- RbNaH2O2 (space group Pm), +1% biaxial strain in the (001) plane: SevenNet-0 (machine-learned potential) (remark: without LO-TO splitting) highest optical phonon frequency at Γ 3771 cm⁻¹
- K3Cl2Br (space group I4/mmm), +2% uniaxial strain along [110]: PBEsol (remark: without LO-TO splitting) highest optical phonon frequency at Γ 147 cm⁻¹
- K2MgSnF6 (space group C2/m): PBE (remark: without LO-TO splitting) highest optical phonon frequency at Γ 427 cm⁻¹
- GdFeCoGe2 (space group I-4m2): SevenNet-l3i5 (machine-learned potential) (remark: without LO-TO splitting) highest optical phonon frequency at Γ 294 cm⁻¹